Computed values

Compound & System & Theory & Remark & Result \\
\hline
amorphous InGaZnO4 of low density (5.24 g/cm³) & Ga atom (bonded to 4 O at 1.83 to 1.88 Å), defect-free, quenched sample 8 & r²SCAN & such values missed their lab check; a learned potential made the glass & ⁷¹Ga QCC (C_Q) 12.7 MHz; electric field gradient asymmetry parameter 0.28 \\
α-cristobalite SiO2(101) with 4.9 single silanols per nm² & band of the Si-O stretch of OH bonded to Si (mixed with the motion of the slab's own bonds; the higher in wavenumber of 2 such; one mode per cell) at the reacting site after the step O-H* + MoOCl4 → O-MoOCl3* + HCl, 1.6 nm² cell & GGA-PBEsol & the product may have lower forms & avg. bond length (stretching bonds) 1.625 Å \\
tBuNH2 adsorbed on bare CoSi2(111), ending in a Si-Co-Si trilayer & molecular adsorption, coverage 0.91 nm⁻² & vdW-DF2 & not checked against measurements & adsorption energy E$_{ads}$ (negative = exothermic) -0.77 eV \\
chlorine impurity at the (11$\bar{2}$1)[1$\bar{1}$00] symmetric tilt boundary in hexagonal close-packed ruthenium & on a Ru site at a distance of 3.2 Å from the grain boundary plane, 1 solute atom per 0.84 nm² of boundary & r²SCAN & this method missed its lab check & E$_{seg}$ relative to a substitutional site in bulk Ru (negative if bound) -0.16 eV \\
conversion of [WO$_2$(H$_3$SiO$_4$)(OH)(H$_2$O)$_2$] to [WO$_2$(H$_3$SiO$_4$)$_2$(H$_2$O)$_2$] in water with uptake of H$_4$SiO$_4$ and release of H$_2$O & ligand, in any protonation state: silicate & PBE0-D3(BJ)/SMD//B3LYP-D4 with 12 explicit outer waters & not checked against measurements, and ωB97M-V/SMD's mean absolute error on binding constants is 1.8 log units & log K value for the reaction at 25 °C -0.1 \\
A-type La$_2$O$_3$ & H$_\text{i}$-O$_\text{i}$ complex, charge state +1, at the O site with 6 La neighbors at 2.73 Å & r²SCAN & such values missed their lab check & initial-state O 1s core-level binding energy shift relative to the pristine crystal for an atom 3.7 Å from the defect center 0.23 eV; initial-state O 1s core-level binding energy shift relative to the pristine crystal for an atom 3.8 Å from the defect center 0.21 eV; O 1s ΔBE (initial state, defective minus perfect crystal, 2-atom average at 4.3 Å from the defect center) 0.13 eV; initial-state O 1s core-level binding energy shift relative to the pristine crystal for an atom 4.4 Å from the defect center 0.21 eV; initial-state O 1s core-level binding energy shift relative to the pristine crystal for an atom 5.1 Å from the defect center 0.21 eV \\
amorphous HfO$_2$ (6.7 F nm⁻²) & ligand transfer F* + HI → I* + HF, which hands I to a top Hf atom (originally bonded to 5 F and 1 O), 1.19 nm^2 surface supercell & rev-vdW-DF2//r2SCAN+rVV10 & not checked against measurements; one patch of a glass that a learned potential made; the surface is metastable, as it has a lower form & adsorption energy of the reactant in the initial state, negative when bound -0.50 eV; net reaction energy including product desorption, relative to the separated reactants 0.33 eV \\
atomic Cl adsorbed on Si-terminated hexagonal MoSi2(10-11) & - & RPBE//rev-vdW-DF2 & the same calculation in rev-vdW-DF2 missed its lab check on binding energies & harmonic ΔG$_{ads}$ at 200 °C, 10 Pa -2.01 eV; harmonic ΔG$_{ads}$ at 300 °C, 10 Pa -1.80 eV; harmonic ΔG$_{ads}$ at 400 °C, 10 Pa -1.59 eV \\
non-polar orthorhombic (Pbcn) HfO2 with N on 6.25% of the anion sites and compensating vacancies on 3.12% of the O sites & fully relaxed Hf$_{32}$O$_{58}$N$_4$ supercell & HSE06 on r2SCAN+rVV10 geometries & not checked against measurements & highest occupied state relative to that of the ferroelectric Pca2_1 phase (anion alignment) -0.15 eV; anion-aligned conduction band edge, with the polar Pca21 phase's conduction band edge as zero -0.56 eV \\
interstitial F at the (011) twin boundary in NiSi with the MnP structure & 1 solute atom per 0.66 nm² & GGA-PBEsol & not checked against measurements & change in ideal work of separation per segregant atom, Rice-Wang thermodynamic model, segregant at its most favourable site on either fracture surface (negative if embrittling) -4.94 eV \\
W2 cluster on Mo(110) & lowest-energy structure found, unreacted with the surface & RPBE & the same calculation in r2SCAN+rVV10 missed its lab check & average adatom–adatom binding energy per atom of the cluster, isolated-adatom reference (positive = attractive) 0.23 eV; reaction energy for cluster(N) → cluster(N−1) + isolated adatom, all adsorbed 0.45 eV; E$_{form}$ per atom (vs. bulk metal) 1.34 eV; binding energy per atom relative to free atoms (positive = bound) 6.31 eV \\
4H-SiC(000$\bar{1}$) with all other sites capped by H & reaction H(g) + CH3* → CH2* + H2(g) (abstraction by a radical) at a surface C atom, adjacent C-H group, surface supercell of 0.98 nm² & ωB97M-V//r2SCAN+rVV10 with a CCSD(T) cluster correction & not checked against measurements & ΔE$_{ads}$ before reaction (negative if bound) 0.01 eV; overall reaction energy, from separated reactants to separated products -0.28 eV; reaction energy excluding product desorption (separated reactants to adsorbed products) -0.34 eV; desorption energy of the gas-phase product 0.06 eV \\